- ThZrO4 (space group P21/m): HSE06 formation energy -3.65 eV/atom
- CrMoO₄ (space group I4₁md, #109): r2SCAN formation energy -2.23 eV/atom
- Fr4RbAu5 (space group P4/m): HSEsol formation energy -0.11 eV/atom
- NaSi₂As₂ (space group C2/m, #12): r2SCAN formation energy -0.30 eV/atom
- PdTeS (space group P2₁, #4): r²SCAN+rVV10 formation energy -0.29 eV/atom
- YNi₄Au (space group F4̄3m, #216), non-spin-polarized: r2SCAN formation energy -0.34 eV/atom
- NaGeH₃ (space group R3m, #160): r2SCAN formation energy -0.04 eV/atom
- NaNiF₄ (space group P2₁/c, #14): r²SCAN+U formation energy -2.30 eV/atom
- ZrTe3 (space group P21/m): r²SCAN+D4 formation energy -0.83 eV/atom
- Ca2Ir9B6 (space group R-3m): PBE formation energy -0.45 eV/atom
- Ti₂MoN₃ (space group P6̄2m, #189): r2SCAN formation energy -1.34 eV/atom
- ThRuTe (space group F-43m): r2SCAN formation energy -0.84 eV/atom
- CaNi₃ (space group R3̄m, #166): PBEsol formation energy -0.15 eV/atom
- Ra₃AsBr₃ (space group Pm3̄m, #221): r²SCAN+rVV10 formation energy -2.01 eV/atom
- Eu₄Be₃Si₃F₂ (space group R3m, #160): r2SCAN formation energy -1.35 eV/atom
- BaGa₂Te₄ (space group Cccm, #66): r²SCAN+rVV10 formation energy -0.93 eV/atom
- CaEu2SnS4 (space group Cmmm): r2SCAN formation energy -1.91 eV/atom
- Ag2CuO4 (space group P4/m): r2SCAN formation energy -0.23 eV/atom
- ErNi4Hg (space group F-43m): PBE formation energy -0.35 eV/atom
- Li2Hg2O3 (space group Fmm2), no spin: r2SCAN formation energy -1.13 eV/atom
- Cs3KO2 (space group R-3m): HSE06 formation energy -0.92 eV/atom
- GdZnTl (space group P6₃/mmc, #194): r2SCAN formation energy -0.39 eV/atom
- FeB₄ (space group P4₂/nmc, #137): PBE formation energy -0.07 eV/atom
- RbTlSbF5 (space group Cm): r²SCAN+rVV10 formation energy -2.56 eV/atom